DFT results

crystal & space group & system & functional & density of states N(E) averaged over approximately E$_F$ ± 0.4 eV [states/eV per atom] \\
\hline
Al8 La1 Mg3 & P3 & point defect V$_{\mathrm{Al}}^{×}$ (site 1 of 4), 36-atom host supercell & LDA+SOC & 0.462 \\
C2 N5 Zr7 & P-1 & point defect O$_{\mathrm{N}}$ (site 1 of 3), 1 out of 10 & DFT-LDA & 0.299 \\
D022 tantalum trialuminide & I4/mmm & - & GGA-PBEsol & 0.193 \\
Ba1 Cu3 S3 & Pm-3n & - & MVS & 0.326 \\